Compound  Case  Theory  Result
third transition state in the aqueous cleavage of the Si-N bond of Si(NH2)2F-NHSiH3 (a cluster model of silicon nitride) by F⁻  2 further explicit waters, etchant at 1 mol/L, associative path; at this point: Si-F forms  ωB97M-V/SMD//B3LYP-D4  Si-N Wiberg bond order (bond to the leaving group) 0.67; intrinsic atomic orbital charge on the central Si 1.80 e; intrinsic atomic orbital charge on the leaving N -1.20 e; Si-F Wiberg bond order (forming bond) 0.17
the first intermediate in the aqueous cleavage of the Si-N bond of Si(OSiH3)2(OH)-NHSiH3 (a cluster model of silicon oxynitride) by water (helped by H3PO4)  3 further explicit waters, etchant at 1 mol/L, associative path; at this point: adduct  ωB97M-V/SMD//B3LYP-D4  Si-N Wiberg bond order (bond to the leaving group) 0.42; intrinsic atomic orbital charge on the central Si 1.86 e; intrinsic atomic orbital charge on the leaving N -0.93 e
first intermediate in the aqueous cleavage of the Si-N bond of SiCl(OH)2-NHSiH3 (a cluster model of nitride with leftover Cl) by water (helped by H3PO4)  3 further explicit waters, etchant at 1 mol/L, associative path; at this point: adduct  ωB97M-V/SMD//B3LYP-D4  Si-N Wiberg bond order (bond to the leaving group) 0.71; intrinsic atomic orbital charge on the central Si 1.75 e; intrinsic atomic orbital charge on the leaving N -1.16 e
sixth intermediate in the aqueous cleavage of the Si-N bond of Si(NH2)2(OH)-NHSiH3 (a cluster model of silicon nitride) by water (helped by acetic acid)  3 further explicit waters, etchant at 1 mol/L, associative path; at this point: adduct  ωB97M-V/SMD//B3LYP-D4  Si-N Wiberg bond order (bond to the leaving group) 0.43; intrinsic atomic orbital charge on the central Si 1.76 e; intrinsic atomic orbital charge on the leaving N -0.93 e
eighth intermediate in the aqueous cleavage of the Si-N bond of Si(NH2)2F-NHSiH3 (a cluster model of silicon nitride) by F⁻  6 further explicit waters, etchant at 1 mol/L, associative path; at this point: adduct  ωB97M-V/SMD//B3LYP-D4  Si-N Wiberg bond order (bond to the leaving group) 0.36; intrinsic atomic orbital charge on the central Si 1.80 e; intrinsic atomic orbital charge on the leaving N -0.93 e; Si-O Wiberg bond order (new bond) 0.72
third transition state in the aqueous cleavage of the Si-N bond of Si(NH2)3-NHSiH3 (a cluster model of silicon nitride) by water (helped by NH4⁺)  3 further explicit waters, etchant at 1 mol/L, associative path; at this point: H transfer  ωB97M-V/SMD//B3LYP-D4  Si-N Wiberg bond order (bond to the leaving group) 0.67; intrinsic atomic orbital charge on the central Si 1.73 e; intrinsic atomic orbital charge on the leaving N -1.18 e
the second transition state in the aqueous cleavage of the Si-N bond of Si(NH2)3-NH2 (a cluster model of silicon nitride) by H2F3⁻  3 further explicit waters, etchant at 1 mol/L, associative path; at this point: Si-N breaks and H transfer  ωB97M-V/SMD//B3LYP-D4  Si-N Wiberg bond order (bond to the leaving group) 0.07; intrinsic atomic orbital charge on the central Si 1.85 e; intrinsic atomic orbital charge on the leaving N -0.86 e
third intermediate in the aqueous cleavage of the Si-N bond of Si(NHSiH3)3-NH2 (a cluster model of silicon nitride) by NH2O⁻  3 further explicit waters, etchant at 1 mol/L, associative path; at this point: adduct  ωB97M-V/SMD//B3LYP-D4  Si-N Wiberg bond order (bond to the leaving group) 0.35; intrinsic atomic orbital charge on the central Si 1.67 e; intrinsic atomic orbital charge on the leaving N -0.75 e
transition state 2 of the Si(OH)₃-NHSiF₃ + OH⁻ reaction in water (Si-N cleavage, silicon nitride cluster model)  3 further explicit waters, etchant at 1 mol/L, associative path; at this point: H transfer  ωB97M-V/SMD//B3LYP-D4  Si-N Wiberg bond order (bond to the leaving group) 0.37; intrinsic atomic orbital charge on the central Si 1.86 e; intrinsic atomic orbital charge on the leaving N -1.04 e
fifth transition state in the aqueous cleavage of the Si-N bond of Si(NH2)3-NHSi(OH)3 (a cluster model of silicon nitride) by water (helped by H3PO4)  3 further explicit waters, etchant at 1 mol/L, associative path; at this point: 2 H transfers  ωB97M-V/SMD//B3LYP-D4  Si-N Wiberg bond order (bond to the leaving group) 0.68; intrinsic atomic orbital charge on the central Si 1.72 e; intrinsic atomic orbital charge on the leaving N -1.21 e
first intermediate of Si-N bond cleavage by OH⁻ in the silicon nitride cluster model Si(NHSiH₃)₂(NH₂)-NH₂ in aqueous solution  3 further explicit waters, etchant at 1 mol/L, associative path; at this point: adduct  ωB97M-V/SMD//B3LYP-D4  Si-N Wiberg bond order (bond to the leaving group) 0.69; intrinsic atomic orbital charge on the central Si 1.70 e; intrinsic atomic orbital charge on the leaving N -0.98 e; Si-O Wiberg bond order (new bond) 0.48
third intermediate in the aqueous cleavage of the Si-N bond of Si(SiH3)(NH2)2-NHSiH3 (a cluster model of silicon-rich nitride) by HF with H3O⁺  3 further explicit waters, etchant at 1 mol/L, its parts already together, associative path; at this point: adduct  ωB97M-V/SMD//B3LYP-D4  Si-N Wiberg bond order (bond to the leaving group) 0.62; intrinsic atomic orbital charge on the central Si 1.46 e; intrinsic atomic orbital charge on the leaving N -1.15 e
first intermediate in the aqueous cleavage of the Si-N bond of Si(OH)-NH at a corner of the cage Si4(NH)6, whose other corners bear H (a cluster model of silicon nitride) by water (helped by H3PO4)  3 further explicit waters, etchant at 1 mol/L, associative path; at this point: adduct  ωB97M-V/SMD//B3LYP-D4  Si-N Wiberg bond order (bond to the leaving group) 0.70; intrinsic atomic orbital charge on the central Si 1.76 e; intrinsic atomic orbital charge on the leaving N -1.17 e
eighth transition state in the aqueous cleavage of the Si-N bond of Si(NH2)3-N(CH3)SiH3 (a cluster model of SiCN) by water (helped by H3PO4)  3 further explicit waters, etchant at 1 mol/L, associative path; at this point: H transfer  ωB97M-V/SMD//B3LYP-D4  Si-N Wiberg bond order (bond to the leaving group) 0.59; intrinsic atomic orbital charge on the central Si 1.73 e; intrinsic atomic orbital charge on the leaving N -0.92 e
fifth transition state in the aqueous cleavage of the Si-N bond of SiF2-NH in the ring SiF2NH(SiH2NH)2 (a cluster model of silicon nitride) by acid hydrolysis with H3O⁺  3 further explicit waters, etchant at 1 mol/L, associative path; at this point: Si-O forms  ωB97M-V/SMD//B3LYP-D4  Si-N Wiberg bond order (bond to the leaving group) 0.55; intrinsic atomic orbital charge on the central Si 1.93 e; intrinsic atomic orbital charge on the leaving N -0.98 e; Si-O Wiberg bond order (forming bond) 0.06
third transition state in the aqueous cleavage of the Si-N bond of SiF-NH at a corner of the cage Si4(NH)6, whose other corners bear H (a cluster model of silicon nitride) by F⁻  3 further explicit waters, etchant at 1 mol/L, associative path; at this point: Si-N breaks  ωB97M-V/SMD//B3LYP-D4  Si-N Wiberg bond order (bond to the leaving group) 0.19; intrinsic atomic orbital charge on the central Si 1.90 e; intrinsic atomic orbital charge on the leaving N -0.99 e
transition state 2 of the Si(NH₂)₂(OH)-NHSiH₃ + OH⁻ reaction in water (Si-N cleavage, silicon nitride cluster model)  3 further explicit waters, etchant at 1 mol/L, associative path; at this point: H transfer  ωB97M-V/SMD//B3LYP-D4  Si-N Wiberg bond order (bond to the leaving group) 0.45; intrinsic atomic orbital charge on the central Si 1.74 e; intrinsic atomic orbital charge on the leaving N -1.04 e
fourth intermediate in the aqueous cleavage of the Si-N bond of Si(OSiH3)2(NH2)-NHSiH3 (a cluster model of silicon oxynitride) by HF2⁻  3 further explicit waters, etchant at 1 mol/L, associative path; at this point: adduct  ωB97M-V/SMD//B3LYP-D4  Si-N Wiberg bond order (bond to the leaving group) 0.40; intrinsic atomic orbital charge on the central Si 1.83 e; intrinsic atomic orbital charge on the leaving N -0.92 e
first transition state of the Si-N bond-breaking wet-etch reaction of Si(OH)₃-N(SiH₃)₂ (SiN_x cluster model) with aqueous HF₂⁻  3 further explicit waters, etchant at 1 mol/L, associative path; at this point: Si-F forms  ωB97M-V/SMD//B3LYP-D4  Si-N Wiberg bond order (bond to the leaving group) 0.71; intrinsic atomic orbital charge on the central Si 1.85 e; intrinsic atomic orbital charge on the leaving N -1.33 e; Si-F Wiberg bond order (forming bond) 0.23
second intermediate in the aqueous cleavage of the Si-N bond of Si(NHSiH3)(NH2)2-NHSiH3 (a cluster model of silicon nitride) by F⁻  3 further explicit waters, etchant at 1 mol/L, associative path; at this point: adduct  ωB97M-V/SMD//B3LYP-D4  Si-N Wiberg bond order (bond to the leaving group) 0.40; intrinsic atomic orbital charge on the central Si 1.75 e; intrinsic atomic orbital charge on the leaving N -0.96 e; Si-F Wiberg bond order (new bond) 0.46
the third transition state in the aqueous cleavage of the Si-N bond of Si(OH)2F-NHSiH3 (a cluster model of silicon nitride) by F⁻  3 further explicit waters, etchant at 1 mol/L, associative path; at this point: H transfer  ωB97M-V/SMD//B3LYP-D4  Si-N Wiberg bond order (bond to the leaving group) 0.37; intrinsic atomic orbital charge on the central Si 1.91 e; intrinsic atomic orbital charge on the leaving N -0.95 e
third transition state in the aqueous cleavage of the Si-N bond of Si(OH)2-NH in the ring Si(OH)2NH(SiH2NH)3 (a cluster model of silicon nitride) by F⁻  3 further explicit waters, etchant at 1 mol/L, associative path; at this point: Si-N breaks and H transfer  ωB97M-V/SMD//B3LYP-D4  Si-N Wiberg bond order (bond to the leaving group) 0.34; intrinsic atomic orbital charge on the central Si 1.83 e; intrinsic atomic orbital charge on the leaving N -0.96 e
first transition state in the aqueous cleavage of the Si-N bond of Si(NH2)2(OH)-N(SiH3)2 (a cluster model of silicon nitride) by water  3 further explicit waters, in pure water, associative path; at this point: Si-O forms and 2 H transfers  ωB97M-V/SMD//B3LYP-D4  Si-N Wiberg bond order (bond to the leaving group) 0.65; intrinsic atomic orbital charge on the central Si 1.74 e; intrinsic atomic orbital charge on the leaving N -1.35 e; Si-O Wiberg bond order (forming bond) 0.30
third transition state for Si–N bond cleavage by aqueous NH₂O⁻ in the silicon nitride cluster model Si(NH₂)₃-NHSiH₃  3 further explicit waters, etchant at 1 mol/L, associative path; at this point: Si-N breaks  ωB97M-V/SMD//B3LYP-D4  Si-N Wiberg bond order (bond to the leaving group) 0.18; intrinsic atomic orbital charge on the central Si 1.75 e; intrinsic atomic orbital charge on the leaving N -1.00 e
transition state 2 of the Si(NH₂)₂F-NHSiH₃ + OH⁻ reaction in water (Si-N cleavage, silicon nitride cluster model)  3 further explicit waters, etchant at 1 mol/L, associative path; at this point: H transfer  ωB97M-V/SMD//B3LYP-D4  Si-N Wiberg bond order (bond to the leaving group) 0.47; intrinsic atomic orbital charge on the central Si 1.79 e; intrinsic atomic orbital charge on the leaving N -1.03 e
intermediate in the aqueous cleavage of the Si-N bond of Si(OH)3-NHSiH3 (a cluster model of silicon nitride) by acetic acid  3 further explicit waters, etchant at 1 mol/L, associative path; at this point: adduct  ωB97M-V/SMD//B3LYP-D4  Si-N Wiberg bond order (bond to the leaving group) 0.41; intrinsic atomic orbital charge on the central Si 1.84 e; intrinsic atomic orbital charge on the leaving N -0.94 e
third transition state in the aqueous cleavage of the Si-N bond of Si(NH2)3-N(SiH3)2 (a cluster model of silicon nitride) by acid hydrolysis with H3O⁺  3 further explicit waters, etchant at 1 mol/L, associative path; at this point: Si-O forms and 2 H transfers  ωB97M-V/SMD//B3LYP-D4  Si-N Wiberg bond order (bond to the leaving group) 0.64; intrinsic atomic orbital charge on the central Si 1.71 e; intrinsic atomic orbital charge on the leaving N -1.32 e; Si-O Wiberg bond order (forming bond) 0.36
silicon nitride cluster model Si(OH)₃-N(SiH₃)₂ in the second intermediate state of its Si–N bond-breaking reaction with aqueous H₂F₃⁻  3 further explicit waters, etchant at 1 mol/L, associative path; at this point: adduct  ωB97M-V/SMD//B3LYP-D4  Si-N Wiberg bond order (bond to the leaving group) 0.31; intrinsic atomic orbital charge on the central Si 1.90 e; intrinsic atomic orbital charge on the leaving N -1.12 e; Si-F Wiberg bond order (new bond) 0.53
the first transition state in the aqueous cleavage of the Si-N bond of Si(OH)3-NHSi(OH)3 (a cluster model of silicon nitride) by F⁻  3 further explicit waters, etchant at 1 mol/L, associative path; at this point: Si-F forms  ωB97M-V/SMD//B3LYP-D4  Si-N Wiberg bond order (bond to the leaving group) 0.75; intrinsic atomic orbital charge on the central Si 1.87 e; intrinsic atomic orbital charge on the leaving N -1.22 e; Si-F Wiberg bond order (forming bond) 0.21
the second intermediate in the aqueous cleavage of the Si-N bond of Si(NHSiH3)2(NH2)-NH2 (a cluster model of silicon nitride) by OH⁻  3 further explicit waters, etchant at 1 mol/L, associative path; at this point: adduct  ωB97M-V/SMD//B3LYP-D4  Si-N Wiberg bond order (bond to the leaving group) 0.30; intrinsic atomic orbital charge on the central Si 1.72 e; intrinsic atomic orbital charge on the leaving N -0.77 e; Si-O Wiberg bond order (new bond) 0.73
transition state in the aqueous cleavage of the Si-N bond of Si(NH2)-NH at a corner of the cage Si4(NH)6, whose other corners bear H (a cluster model of silicon nitride) by HF with H3O⁺  3 further explicit waters, etchant at 1 mol/L, its parts already together, direct path with no adduct; at this point: Si-F forms, Si-N breaks and 2 H transfers  ωB97M-V/SMD//B3LYP-D4  Si-N Wiberg bond order (bond to the leaving group) 0.50; intrinsic atomic orbital charge on the central Si 1.73 e; intrinsic atomic orbital charge on the leaving N -0.95 e; Si-F Wiberg bond order (forming bond) 0.14
fourth transition state in the aqueous cleavage of the Si-N bond of Si(NHSiH3)(NH2)2-NHSiH3 (a cluster model of silicon nitride) by HF2⁻  3 further explicit waters, etchant at 1 mol/L, associative path; at this point: Si-N breaks  ωB97M-V/SMD//B3LYP-D4  Si-N Wiberg bond order (bond to the leaving group) 0.10; intrinsic atomic orbital charge on the central Si 1.83 e; intrinsic atomic orbital charge on the leaving N -1.01 e